| formula | system | functional | remark | result |
|---|---|---|---|---|
| bcc Mo(001) / Al-terminated θ-CuAl2(001) junction | from bottom to top, interface supercell of 4:1 surface cells, strain no more than 2.5%, close-packed rows 45° off those of the crystal before | r2SCAN | an idealized interface | net Bader charge per area of the lower Mo -6.2 e/nm²; net Bader charge per area of the upper CuAl2 6.2 e/nm² |
| bcc Mo(110) / Y-terminated C15 Al2Y(111) junction | from bottom to top, interface supercell of 23:6 surface cells, strain no more than 1.5%, close-packed rows 9° off those of the crystal before | r2SCAN | an idealized interface | net Bader charge per area of the lower Mo -4.2 e/nm²; net Bader charge per area of the upper Al2Y 4.2 e/nm² |
| bcc Mo(110) / FeB-type HfSi(010) junction | from bottom to top, interface supercell of 10:2 surface cells, strain no more than 2.8%, close-packed rows 4° off those of the crystal before | r2SCAN | an idealized interface; a lower structure may exist | net Bader charge per area of the lower Mo -0.5 e/nm²; net Bader charge per area of the upper HfSi 0.5 e/nm² |